Computed values

Mo4 cluster adsorbed on monolayer WSe2, lowest heaped or upright form
functional: r²SCAN+rVV10
shortest Mo-Mo bond length in the cluster: 2.10 Å
closest contact with a surface Se atom: 2.56 Å
Q_Bader of the cluster: 0.79 e
net spin magnetization of the cluster by Hirshfeld partitioning: 0.1 Bohr magnetons
E_adh, frozen free-cluster reference (positive = bound): 2.94 eV

a 5-atom Mo cluster on bare RuO2(110), lowest heaped or upright form
functional: PBEsol
remark: the slab's magnetism may be an artefact
shortest Mo-Mo bond length in the cluster: 2.60 Å
closest contact with a surface O atom: 1.89 Å
Q_Bader of the cluster: 5.11 e
net spin magnetization of the cluster by Hirshfeld partitioning: 0.0 Bohr magnetons
E_adh, frozen free-cluster reference (positive = bound): 20.89 eV

Mo_4 cluster on α-cristobalite SiO2(101) with 4.9 Si-CH3 groups per nm², lowest flat-lying form
functional: r²SCAN+rVV10
shortest Mo-Mo bond length in the cluster: 2.26 Å
closest contact with a surface H atom: 2.25 Å
Q_Bader of the cluster: 0.22 e
net spin magnetization of the cluster by Hirshfeld partitioning: 0.0 Bohr magnetons
E_adh, frozen free-cluster reference (positive = bound): 0.74 eV

3-atom Mo cluster on θ-TaN(0001) terminated by one monolayer of NH in the next N positions, lowest heaped or upright form
functional: PBEsol
remark: an idealized termination
shortest Mo-Mo bond length in the cluster: 2.30 Å
closest contact with a surface N atom: 2.00 Å
Q_Bader of the cluster: 1.47 e
net spin magnetization of the cluster by Hirshfeld partitioning: 0.7 Bohr magnetons
E_adh, frozen free-cluster reference (positive = bound): 6.53 eV